Calculated properties

Compound & Symmetry & Case & Theory & Cell volume per atom [Å³/atom] \\
\hline
orthorhombic V$_{3}$GeN & Cmcm, No. 63 & under biaxial strain of +3.6% in the (001) plane & DFT-r2SCAN & 12 \\